Simulation summary

When Pt on Ca's site in CaF2 (space group Fm-3m) is calculated with DD-RSH-CAM (remark: this charge state isn't settled), the d_min(Pt–F), q = -3 is 2.27 Å, the off-centre displacement of the Pt atom at charge -3 is 1.14 Å, the d_min(Pt–Ca), q = -4 is 2.77 Å and the off-centre displacement of the Pt atom at charge -4 is 1.30 Å.